DFT results

According to DFT-r2SCAN, Pt7InAs2 in I4/mmm, No. 139 has a real part ε_1 of the complex permittivity for 633 nm light of -3.2 and a dielectric loss factor ε″ at 633 nm wavelength of 24.
According to DFT-HSE06, SeICl in P1, No. 1 has a theoretical direct band gap of 1.87 eV, a theoretical band gap with SOC of 1.78 eV and a theoretical minimum vertical band gap in the presence of SOC of 1.87 eV.
According to DFT-r2SCAN, ErTmF6 in Fm-3m, No. 225 (remark: 4f levels left out) has a theoretical energy band gap of 8.0 eV.
At the r2SCAN shifted to the HSE06 gap level, Li2CoSnS4 in Pc shows a threshold energy for direct absorption of 1 per micrometer of 3.23 eV, a theoretical onset–gap separation (E_onset − E_gap) of 0.20 eV, a threshold energy for direct absorption of 10 per micrometer of 3.50 eV, a direct-transition absorption coefficient α(589 nm) of 0.00 per μm and a η_max of an ideal 0.5 μm thick solar cell (direct transitions only) of 2.4 %.